Computed values

Crystal	Symmetry	Case	Functional	Remark	Result
β-Ga2O3	C2/m	vacancy of Ga, on the Ga site with 4 O neighbours at a mean 1.84 Å, net spin 2 μB at charge -1 and 1 μB at charge -2, in a metastable form at charge -1	r2SCAN	one charge is never the lowest (negative U); such values missed their lab check	effective phonon frequency ħΩ for charge state -1 in the -1/-2 configuration coordinate diagram 30 meV; relaxation energy in charge state -2, from the equilibrium geometry of charge state -1 0.94 eV; Huang–Rhys factor for lattice relaxation after the charge-state change -1 → -2, evaluated in charge state -2 20; effective phonon frequency ħΩ for charge state -2 in the -1/-2 configuration coordinate diagram 40 meV; 0 K emission peak width (FWHM) for capture of a CBM electron by the -1 charge state 0.48 eV
m-HfO2	-	lithium substitutional on hafnium (Li(Hf)), net magnetization 2 μB (q = +1), 1 μB (q = 0)	r2SCAN	the same atoms are lower as another defect; one charge would lose its carrier to a band; such values missed their lab check	effective phonon frequency ħΩ for charge state +1 in the +1/0 configuration coordinate diagram 25 meV; relaxation energy in charge state 0, from the equilibrium geometry of charge state +1 1.04 eV; Huang–Rhys factor for lattice relaxation after the charge-state change +1 → 0, evaluated in charge state 0 24; effective phonon frequency ħΩ for charge state 0 in the +1/0 configuration coordinate diagram 37 meV; 0 K emission peak width (FWHM) for capture of a CBM electron by the +1 charge state 0.52 eV
InGaZnO4	P2/m	oxygen–indium divacancy (V(O)–V(In)), in the cation-ordered cell, at the In site with 6 O nearest neighbours (average bond 2.19 Å) and the O site with 3 In and 1 Zn nearest neighbours (average bond 2.12 Å), spin moment 1 μB for charge +2 and 2 μB for charge +1, with the charge-+2 state metastable	HISS	may be a broken-symmetry spin state; one charge is never the lowest (negative U); such values missed their lab check	effective phonon frequency ħΩ for charge state +2 in the +2/+1 configuration coordinate diagram 29 meV; relaxation energy in charge state +1, from the equilibrium geometry of charge state +2 1.41 eV; Huang–Rhys factor for lattice relaxation after the charge-state change +2 → +1, evaluated in charge state +1 39; effective phonon frequency ħΩ for charge state +1 in the +2/+1 configuration coordinate diagram 33 meV; 0 K emission peak width (FWHM) for capture of a CBM electron by the +2 charge state 0.55 eV
beta-Si3N4	P63/m	yttrium substitutional on silicon (Y(Si)), net magnetization 1 μB (q = 0), 0 μB (q = -1)	r2SCAN	such values missed their lab check	effective phonon frequency ħΩ for charge state 0 in the 0/-1 configuration coordinate diagram 50 meV; relaxation energy in charge state -1, from the equilibrium geometry of charge state 0 0.61 eV; Huang–Rhys factor for lattice relaxation after the charge-state change 0 → -1, evaluated in charge state -1 7.5; effective phonon frequency ħΩ for charge state -1 in the 0/-1 configuration coordinate diagram 68 meV; 0 K emission peak width (FWHM) for capture of a CBM electron by the 0 charge state 0.59 eV
wurtzite GaN	-	beryllium substitutional on gallium (Be(Ga)), net magnetization 1 μB (q = 0), 0 μB (q = -1)	HISS	this level is far from its measurements; such values missed their lab check	effective phonon frequency ħΩ for charge state 0 in the 0/-1 configuration coordinate diagram 37 meV; relaxation energy in charge state -1, from the equilibrium geometry of charge state 0 1.29 eV; Huang–Rhys factor for lattice relaxation after the charge-state change 0 → -1, evaluated in charge state -1 25; effective phonon frequency ħΩ for charge state -1 in the 0/-1 configuration coordinate diagram 48 meV; 0 K emission peak width (FWHM) for capture of a CBM electron by the 0 charge state 0.45 eV
alpha-quartz SiO2	P3221	hydrogen interstitial complexed with a gallium substitutional on silicon (H(i)–Ga(Si)), net magnetization 1 μB (q = +1), 0 μB (q = 0)	HISS	such values missed their lab check	effective phonon frequency ħΩ for charge state +1 in the +1/0 configuration coordinate diagram 38 meV; relaxation energy in charge state 0, from the equilibrium geometry of charge state +1 1.73 eV; Huang–Rhys factor for lattice relaxation after the charge-state change +1 → 0, evaluated in charge state 0 31; effective phonon frequency ħΩ for charge state 0 in the +1/0 configuration coordinate diagram 49 meV; 0 K emission peak width (FWHM) for capture of a CBM electron by the +1 charge state 0.75 eV
monoclinic ZrO2	-	aluminum substitutional on zirconium (Al(Zr)), net magnetization 1 μB (q = 0), 0 μB (q = -1)	HSE06	the same atoms are lower as another defect; such values missed their lab check	effective phonon frequency ħΩ for charge state 0 in the 0/-1 configuration coordinate diagram 35 meV; relaxation energy in charge state -1, from the equilibrium geometry of charge state 0 1.43 eV; Huang–Rhys factor for lattice relaxation after the charge-state change 0 → -1, evaluated in charge state -1 34; effective phonon frequency ħΩ for charge state -1 in the 0/-1 configuration coordinate diagram 38 meV; 0 K emission peak width (FWHM) for capture of a CBM electron by the 0 charge state 0.58 eV
bixbyite In2O3	Ia-3	Cr on In's site, on the In site with 6 O neighbours at a mean 2.19 Å, net spin 1 μB at charge +2 and 2 μB at charge +1	DD-r²SCAN	such values missed their lab check	effective phonon frequency ħΩ for charge state +2 in the +2/+1 configuration coordinate diagram 35 meV; relaxation energy in charge state +1, from the equilibrium geometry of charge state +2 1.31 eV; Huang–Rhys factor for lattice relaxation after the charge-state change +2 → +1, evaluated in charge state +1 37; effective phonon frequency ħΩ for charge state +1 in the +2/+1 configuration coordinate diagram 32 meV; 0 K emission peak width (FWHM) for capture of a CBM electron by the +2 charge state 0.56 eV